First-principles data

[hybrid DFT (HSE06)] HfNa₂I₆, neutral sodium vacancy (V_Na) in a sheet, periodic cell with 36 atoms: calculated maximum gap around the Fermi energy = 2.955 eV, calculated E_LUMO − E_HOMO = 0.000 eV, total spin moment per cell = 1 Bohr magnetons, highest spin moment of any atom = 0.088 Bohr magnetons
[hybrid DFT (HSE06)] FrAgS [Cmcm]: calculated band gap = 2.68 eV